First-principles data

formula, case, functional, remark, result
a-In–Ga–Zn–O with cation ratio In:Ga:Zn = 3:1:1, "Ga atom (bonded to 4 O; 3.72 Å from the defect) at an O vacancy holding one H (charge +1; as H on metal; the missing O was bonded to 2 In and 2 Zn; nearest metals Zn at 1.8 Å, In at 2.2 Å, Zn at 2.6 Å, In at 3.1 Å and Ga at 3.1 Å)", r2SCAN meta-GGA, "not checked against measurements; a learned potential made the glass; without the cell's charged background, about 0.2 eV higher per unit of positive charge; with the core hole its sign may differ", initial-state Ga 1s core-level binding energy shift relative to the Ga average in the defect-free film 0.14 eV; change in the atom's initial-state Ga 1s binding energy on introducing the defect 0.05 eV
rock salt magnesium oxide, "H–vacancy defect pair (Hᵢ–V_Mg), charge -1, atom: O with 1 H at 0.99 Å and 5 Mg at 2.16 to 2.23 Å, 1.0 Å from the defect", HSE06 ΔSCF on r²SCAN geometries, such values missed their lab check, O 1s XPS chemical shift relative to the defect-free host 1.99 eV